Computed values

When a V_Si× center (6-fold site) in Pt₂Si₃ [#194] (30-atom cell, Si-rich) is calculated with DFT (PBE) (remark: doubtful: it includes the strain energy of another functional's geometry), the formation energy is 0.9 eV.
When Ga₂O₆ScY [#146] is calculated with DFT (r2SCAN), the compression modulus is 187 GPa.
We ran DFT (PBEsol) on the (100) surface plane of AsGa₃N₂ [#44] (5.1 Å film) and found that its average nearest-neighbor distance ⟨dNN⟩ is 1.989 angstrom, its film thickness (nucleus to nucleus) is 4.481 angstrom and its shortest nearest-neighbor distance is 1.869 angstrom.
We ran DFT (PBEsol) on SnGeSi2O8 [Imm2] and found that its volume per atom is 9 Å3/atom.
When F₆KRb₅ [#12] is calculated with DFT (r2SCAN), the volume per atom is 22 Å3/atom.
We ran revPBE+D3(BJ) on AgTe2Se [I4/mmm] and found that its maximum zone-centre phonon frequency ω_max of the modelled cell is 151.6 cm-1.
We ran DFT-LDA on a sheet of ScBiSb2Te6 [Cm] (2 layers) (remark: doubtful) and found that its effective mass of electrons is 0.18 m0.
When a sheet of MoW3Se8 is calculated with GFN1-xTB (tight binding) (remark: doubtful: the cell and its end members may not have kept one structure), the alloy formation energy referenced to the corresponding MoSe₂ and WSe₂ sheets is 0.270 meV per atom.
When a two-dimensional crystal of pyrochroite H₂MnO₂ [#164] (3 layers) is calculated with LDA+U (remark: not the ground state), the electron affinity χ is 1.2 eV.
We ran DFT (r2SCAN) on a Mo_Ti center in AlB2-type titanium diboride [#191] (1 in 8) and found that its substitution energy is 2.1 eV.
When the (11-20) surface plane of norsethite BaC₂MgO₆ [#166] (7.5 Å film) is calculated with PBE0@PBE, the ionisation energy is 8.2 eV.
We ran rSCAN on a two-dimensional crystal of SSeW [#160] (2 layers) (remark: doubtful) and found that its ionisation energy is 4.5 eV.
We ran DFT (PBEsol) on Ge₄N₈SiSn [#6] and found that its longitudinal sound speed in the polycrystalline material is 6.677 km/s, its transverse sound velocity vt of the polycrystalline aggregate is 3.639 km/s and its Debye temperature (elastic) is 519.6 K.
We ran DFT (r2SCAN) on PbWS4 [I41/a] and found that its computed smallest direct gap is 1.157 eV.
When the (111) surface of diamond cubic Si [Fd-3m] (6.3 Å film, hydrogen-capped) is calculated with HSE06@PBE, the ionisation energy is 5.3 eV.
When Pd₄S (tetrapalladium sulfide) [#114] is calculated with DFT (PBE), the D(E) averaged from about 0.2 eV below to about 0.2 eV above EF is 0.551 states/eV per atom.
We ran PET-OMAD-S (machine-learned potential) on MgHgZn3S5 [R3m] and found that its E_f is -0.8 eV per atom.
We ran SevenNet-0+D3(BJ) (machine-learned potential) on Ga2BP3 [Pm] and found that its Debye temperature (elastic) is 376.4 K.
When AlAsGa₂Sb₂ [#44] is calculated with PET-OMat-S+D3(BJ) (machine-learned potential) (remark: without LO-TO splitting), the highest Γ-point phonon frequency is 342 cm-1.
When an In_Au center in β-AuTi₃ (1 in 8) is calculated with DFT (r2SCAN), the D(E) averaged from about 0.4 eV below to about 0.4 eV above EF is 0.977 states/eV per atom.
When the (11-20) surface plane of AlCdInO₄ [#160] (6.7 Å film) is calculated with DFT (PBE), the average nearest-neighbor distance ⟨dNN⟩ is 1.979 angstrom, the film thickness (nucleus to nucleus) is 5.758 angstrom and the shortest nearest-neighbor distance is 1.788 angstrom.
We ran DFT (PBEsol) on the (100) surface plane of Cu₂IN [#5] (4.7 Å film) and found that its surface formation energy is 0.5 J/m2.
We ran PBE+D3 on the (100) surface plane of theta-aluminum(III) oxide (11.5 Å film) (remark: doubtful: it includes the strain energy of another functional's geometry) and found that its surface formation energy is 1.1 J/m2. Measurements on Al2O3 (phase not stated) find a mean surface energy of 0.905 J/m² (polycrystal).
When In2AlP2As [Cm] is calculated with r2SCAN+D3(BJ) (remark: doubtful: it includes the strain energy of another functional's geometry), the E_f is -0.5 eV per atom.